First-principles data

Q: What does ωB97M-V//ωB97X-D3(BJ) give for the gas-phase dissociation ScCl2(OiPr)⁻ → ScCl2⁻ + OiPr (remark: not checked against measurements)?
A: The D(0 K) is 4.74 eV.

Q: What does ωB97M-V//ωB97X-D3(BJ) give for loss of NCO from gas-phase BCl2(NCO)⁺ to form BCl2⁺ (remark: not checked against measurements)?
A: The D(0 K) is 1.74 eV.

Q: What does ωB97M-V//ωB97X-D3(BJ) give for removal of one neutral chlorine atom from gaseous Si(CF3)Cl2⁻ to leave Si(CF3)Cl⁻ (remark: not checked against measurements)?
A: The D(0 K) is 4.62 eV.

Task: estimate the ωB97M-V//ωB97X-D3(BJ) result for the gas-phase dissociation EtNH2⁺ → CH2NH2⁺ + CH3 (parent molecule: ethylamine) (remark: not checked against measurements).
Answer: D(0 K) 0.99 eV

Task: estimate the ωB97M-V//ωB97X-D3(BJ) result for TiF4(CO)⁻(g) → TiF3(CO)(g) + F⁻(g) (remark: not checked against measurements).
Answer: D(0 K) 3.77 eV

Task: estimate the ωB97M-V//ωB97X-D3(BJ) result for the gas-phase dissociation P(CF3)⁺ (rearranged) → P + CF3⁺ (remark: not checked against measurements).
Answer: D(0 K) 3.67 eV

Q: What does ωB97M-V//ωB97X-D3(BJ) give for the gas-phase dissociation SeF⁺ → Se + F⁺ (remark: not checked against measurements)?
A: The D(0 K) is 11.07 eV.

Task: estimate the ωB97M-V//ωB97X-D3(BJ) result for the gas-phase dissociation (CF3)2CHOH⁻ (rearranged) → CF3CHOH⁻ (rearranged) + CF3 (parent molecule: hexafluoroisopropanol) (remark: not checked against measurements).
Answer: D(0 K) 1.66 eV

Q: What does ωB97M-V//ωB97X-D3(BJ) give for the gas-phase dissociation ReO3(OH)⁺ → ReO2(OH)⁺ + O (remark: not checked against measurements)?
A: The D(0 K) is 3.61 eV.

Task: estimate the ωB97M-V//ωB97X-D3(BJ) result for the gas-phase dissociation HfOI⁻ → HfI + O⁻ (remark: not checked against measurements).
Answer: D(0 K) 8.07 eV

Q: What does ωB97M-V//ωB97X-D3(BJ) give for the gas-phase dissociation InEtCl⁺ → InEt⁺ + Cl (remark: not checked against measurements)?
A: The D(0 K) is 3.04 eV.

Task: estimate the ωB97M-V//ωB97X-D3(BJ) result for removal of one neutral iodine atom from gaseous BiI3⁻ to leave BiI2⁻ (remark: not checked against measurements).
Answer: D(0 K) 1.80 eV